Calculated properties

According to HSE06, a 2D sheet of Ta2PdTe6 [C2/m] (1L) has a work function φ of 4.84 eV.
According to PBEsol, the (1 1 0) Sc3CP surface [Cmcm] (10.0 Å thick film) has a work function φ of 3.36 eV.
At the HSE06 level, the (1 0 0) SnSr2Sb2 surface [P4/mbm] (4.1 Å thick film) shows a work function φ of 3.86 eV.
At the LDA level, the (11-20) SnTi2N surface [P63/mmc] (6.3 Å thick film) shows a work function φ of 3.94 eV.
According to PBEsol, the (0 0 1) ordered Si0.5Sn0.5 surface [I213] (H-terminated 14.3 Å slab) has a work function φ of 4.27 eV.
At the r2SCAN+SOC level, the (1 1 0) Zn5Zr4Ca surface [P4/mmm] (7.1 Å thick film) shows a work function φ of 3.89 eV.
At the PBEsol level, the (110) surface of WMo2Cr [F-43m] (4.3 Å film) (remark: doubtful) shows a work function φ of 4.54 eV.
According to HSE06, the (1 0 0) Cu9Ca2Sr surface [C2/m] (8.4 Å thick film) has a work function φ of 3.21 eV.
At the vdW-DF-cx level, the (1 0 0) Ga2Pd2Ba3 surface [Immm] (8.7 Å thick film) shows a work function φ of 1.89 eV.
At the PBEsol level, a thin (100)-oriented layer of AlIn8 (t ≈ 10 Å, outermost In atoms replaced with Cd) (remark: doubtful) shows a work function φ of 3.92 eV.
According to vdW-DF3-opt1, the (0 1 0) ZnCs2Si surface [Cmcm] (19.4 Å thick film) has a work function φ of 2.21 eV.
At the HSE06 level, the (1 0 1) InIr4Sc5 surface [P4/mmm] (9.2 Å thick film) (remark: doubtful) shows a work function φ of 3.42 eV.
At the vdW-DF-cx level, the (0 0 1) FeCa3N3 surface [Cmcm] (12.4 Å thick film) shows a work function φ of 3.07 eV.
At the PBEsol level, the (11-20) surface of Hf3ZrN3 [R3m] (4.8 Å film) shows a work function φ of 3.44 eV.
According to PBEsol, the (11-20) AlZnCuCa surface [R3m] (6.4 Å thick film) has a work function φ of 4.02 eV.
At the TM level, the (1 0 0) Mn2YSi2 surface [I4/mmm] (3.8 Å thick film) shows a work function φ of 4.41 eV.
At the PBEsol level, a thin (10-10)-oriented layer of Cu6La2Sr (~13 Å slab cut parallel to {11-20} of the hexagonal parent structure, with Ag occupying the outermost Cu sites) shows a work function φ of 3.67 eV.
According to SG4, the (001) surface of Nb2WMo8 [C2/m] (20.4 Å film) has a work function φ of 3.63 eV.
At the HSE06 level, the (110) surface of Sc5NiAg4 [P4/mmm] (9.3 Å film) shows a work function φ of 3.46 eV.
At the BLYP level, the (111) surface of NiCd3 [Pm-3m] (9.5 Å film) shows a work function φ of 3.66 eV.
At the N12 level, the (1 1 0) PtTa surface [Cmcm] (8.1 Å thick film) shows a work function φ of 3.92 eV.
At the rev-vdW-DF2 level, the (11-20) Hf2CSb surface [R-3m] (6.8 Å thick film) shows a work function φ of 4.20 eV.
According to MS0, a 2D sheet of MoTaS3Se [Pmc21] (2 monolayers) (remark: doubtful) has a work function φ of 6.10 eV.
At the PBEsol level, the (100) surface of Fe4Ni5 [I4/mmm] (3.8 Å film) shows a work function φ of 4.49 eV.
According to HSE06, the (0 0 1) Mo2Nb2Zr surface [Cmcm] (4.7 Å thick film) has a work function φ of 4.36 eV.
At the PBEsol level, the (10-10) Sn3Co2RuSc3 surface [P-62m] (19.2 Å thick film) shows a work function φ of 4.09 eV.
According to PBEsol, the (11-20) ordered Sc2In0.5Ga0.5N surface [P-6m2] (6.4 Å thick film) has a work function φ of 3.02 eV.
At the PBEsol level, a thin (001)-oriented layer of Ga2PdBa2 (roughly 11 angstroms thick, using the ordered phase's crystallographic axes, outermost gallium atoms replaced by aluminum) shows a work function φ of 2.58 eV.
According to HSE12s, the (110) surface of CaMgYZn [P4mm] (7.6 Å film) has a work function φ of 3.18 eV.
According to PBEsol, the (1 0 1) HfSc2P2 surface [P4/mbm] (12.7 Å thick film) has a work function φ of 3.66 eV.
Experimentally, Cu3Ge (ε1, orthorhombic, Pmmn) has a work function of 4.47 eV (film, epitaxial on c-plane sapphire, average, calibrated against HOPG, KPFM). According to PBEsol, the (3 1 1) Cu3Ge surface [Pm-3m] (11.0 Å thick film) has a work function φ of 4.55 eV.
According to r2SCAN, the (001) surface of Ir2O2F3 [C2/c] (8.1 Å film) has a work function φ of 5.97 eV.